cubic GaSb, substitutional Sr impurity at the Ga site (Sr(Ga)) / r²SCAN+rVV10 / Bader charge on Sr for defect charge state q = +1: 1.37 e / Bader charge on Sr for defect charge state q = 0: 1.37 e / Bader charge on Sr for defect charge state q = -1: 1.29 e
monoclinic Al₇BN₈ (space group Cm, no. 8), substitutional Sr impurity at the B site (Sr(B)), ordered phase of the alloy / r2SCAN / Bader charge on Sr for defect charge state q = -1: 1.41 e
cubic ordered Ga₀.₇₅Al₀.₂₅P (space group P4̄3m, no. 215), substitutional Sr impurity at the Al site (Sr(Al)), ordered phase of the alloy / r2SCAN (remark: this charge state isn't settled) / Bader charge on Sr for defect charge state q = +1: 1.44 e